Computed values

crystal & case & functional & remark & result \\
\hline
substitutional Mo on Si sites at the MoSi2(110)/TaN(0001) interface (tetragonal MoSi2, Ta-terminated WC-type TaN) & one antisite atom per 0.71 nm², matched at 4:9 surface cells, rotated by 0.1°, TaN strained by 2.8% and 2.5% & DFT-r2SCAN & not checked against measurements; an idealized interface, with no sites tried inside the TaN & segregation energy from a substitutional site in bulk MoSi2 (negative if bound) (most stable site) -2.86 eV \\
S substituting for Si at the coincidence interface of tetragonal MoSi2(110) with Ti-terminated TiN(111) & substituting on the most compressed Si site, one solute atom per 0.71 nm², matched at 4:9 surface cells, rotated by 0.1°, TiN strained by 0.9% and 0.6% & DFT-r2SCAN & not checked against measurements; an idealized interface, with no sites tried inside the TiN & segregation energy from a substitutional site in bulk MoSi2 (negative if bound) -1.23 eV \\
MoSi2 (C11b), (114)[1-10] symmetric tilt GB, B on Si site & substituting for Si 1.6 Å from the boundary plane, one solute atom per 0.81 nm² & DFT-r2SCAN & not checked against measurements & segregation energy from a substitutional site in bulk MoSi2 (negative if bound) -0.67 eV \\
S substituting for Si at the coincidence interface of tetragonal MoSi2(110) with β-Si3N4(0001) & substituting for Si 1.0 Å from the interface plane, one solute atom per 0.53 nm², matched at 3:1 surface cells, rotated by 29.9°, Si3N4 strained by 3.1% and 2.8% & DFT-r2SCAN & not checked against measurements; an idealized interface, with no sites tried inside the Si3N4 & segregation energy from a substitutional site in bulk MoSi2 (negative if bound) -1.60 eV \\
As substituting for Si at the coincidence interface of tetragonal MoSi2(110) with Si-terminated 3C-SiC(111) & one solute atom per 0.71 nm², matched at 4:9 surface cells, rotated by 0.1°, SiC strained by -2% and -2.3% & RPBE & not checked against measurements; an idealized interface, with no sites tried inside the SiC & segregation energy from a substitutional site in bulk MoSi2 (negative if bound) (most stable site) -0.76 eV \\
Mo substituting for Si at the metastable form of the coincidence interface of tetragonal MoSi2(110) with O-terminated α-quartz SiO2(0001) & one antisite atom per 1.59 nm², matched at 9:7 surface cells, rotated by 19°, SiO2 strained by 4.4% and 4% & DFT-r2SCAN & not checked against measurements; an idealized interface, with no sites tried inside the SiO2; the partner has distorted; the clean interface may be only metastable; the host has moments that may be an artifact & segregation energy from a substitutional site in bulk MoSi2 (negative if bound) (most stable site) -3.16 eV \\